Computed values

We ran PET-OMat-S+D3(BJ) (machine-learned potential) on V2Sn2S7Se in P3m1, no. 156 (-1% uniaxial strain along [11-20]) and found that its strain-induced change in total energy is 0.633 meV per atom and its stress along the uniaxial loading direction (positive for tension) is -1.050 GPa. When Li2TaNbO6 in R3, no. 146 (+2.4% biaxial strain in the (0001) plane, other dimensions held) is calculated with AM05, the electron effective mass is 1.14 m_e. When HfZr2N3 in I4/mmm, no. 139 is calculated with DFT (PBEsol), the N(E) within ~0.2 eV of EF is 0.308 states/eV per atom. When Cu2ZnPbO4 in P-3m1, no. 164 is calculated with DFT (PBE) (remark: doubtful), the V/N is 15 Å³ per atom.